First-principles data

Task: estimate the transition-state theory with Eckart tunneling on ωB97M-V//ωB97X-D3(BJ) result for the gas-phase conversion of Ti(OH)Cl3 to Ti(OH)2Cl2 via protonolysis by H2O with release of HCl (remark: this method missed its lab check on rates).
Answer: log₁₀[k∞(100 °C)/(cm³ molec⁻¹ s⁻¹)] -19.3, log₁₀[k∞(200 °C)/(cm³ molec⁻¹ s⁻¹)] -18.2, log₁₀[k∞(300 °C)/(cm³ molec⁻¹ s⁻¹)] -17.4 and log₁₀[k∞(400 °C)/(cm³ molec⁻¹ s⁻¹)] -16.8

Task: estimate the HSE06 (partly with r2SCAN force constants) + T-matrix and Boltzmann transport result for an Ag-for-Ge substitution in zinc-blende Ge0.5Si0.5 [#216] (modeled as ordered, q = -1 defects at 1E20/cm³, no phonon scattering by electrons or holes) (remark: the same calculation in r2SCAN missed its lab check on dopants that give free carriers; rough, as its electronic state depends on the k-points; the real, disordered material conducts heat much less well; the force constants are rough).
Answer: κph at 300 K for a 20 nm phonon-boundary scattering length 6.99 W/m-K, κph at 300 K for a 100 nm phonon-boundary scattering length 12.5 W/m-K and κph at 300 K for a 1000 nm phonon-boundary scattering length 18.2 W/m-K

Task: estimate the DD-r2SCAN result for a vacant O site adjacent to a C-for-Al substitution in alpha-aluminium oxide [#167] (total magnetic moment 0 μB for q = +3 and 1 μB for q = +2, metastable configuration at q = +3) (remark: one charge is never the lowest (negative U); the carrier changes its orbital on the way; from an extrapolated curve; such barriers missed their lab check, and real ones can be far lower).
Answer: ΔEb for electron capture, q = +3 (classical, from potential energy curves along the configuration coordinate) 1.05 eV

Task: estimate the harmonic transition-state theory on RPBE//rev-vdW-DF2 result for bond scission in HCOOH* to give HCO* and OH* on Mo(110) with a pre-existing N(CH3)2 adlayer of density 4.5 nm⁻² (1.12 nm² of surface per periodic cell) (remark: the layer rearranges into a higher form than its reference, and a lower one may exist; any barrier to entering the layer is left out).
Answer: log10 of the probability of reaction per impinging gas molecule at 300 °C, provided the layer does not block it -13.8

Task: estimate the RPBE//rev-vdW-DF2 result for HCOOH(a) → COOH(a) + H(a) on Ru(10-15) precovered with 2.2 trimethylenemethane/nm² (1.35 nm² cell, tmm: trimethylenemethane) (remark: the layer rearranges into a lower form than its reference; an adsorbed state may be short-lived; the layer has a lower arrangement that the search missed; the barrier may be too high, as the path starts above the reactants' lowest state; counts from the reactant's rearranged layer; the top may be too high, as its layer is in a higher form than the reactant's; the search may have missed a lower arrangement of the layer).
Answer: activation barrier relative to the adsorbed reactant 0.48 eV

Q: What does rev-vdW-DF2 give for the band of the symmetric Ge-B stretch of BH2 bonded to two Ge (one mode per cell) at the reacting site after the step B2H6(g) → BH3* + BH3(g) (at two bonded surface atoms (bare Ge and bare Ge)) on Ge(110) slab with H atoms on the remaining surface sites (cell covering 1.4 square nanometres) (remark: the product may have lower forms)?
A: The ⟨d⟩ of the stretching bonds is 2.301 angstrom.

Task: estimate the ωB97X-D3(BJ) result for IrCl(CO)3 + CH3 → Ir(CO)3 + CH3Cl (abstraction, gas phase).
Answer: Hirshfeld charge of Ir in the first product -0.07 e, newly formed C–Cl bond distance in product 2 1.77 angstrom, Mayer bond order between the newly bonded C and Cl atoms in the second product 0.97 and Hirshfeld charge on C in the second product -0.08 e

Task: estimate the PBE0-D3(BJ)//ωB97X-D3(BJ) result for the product complex of the gas-phase abstraction Ru(Me-amd)2(CO)2 + OH → Ru(CH3NC(CH2)NCH3)(Me-amd)(CO)2 + H2O (doublet; Me-amd: N,N'-dimethylacetamidinate) (remark: not checked against measurements).
Answer: ΔH_298 with respect to the isolated reactants -119.0 kJ/mol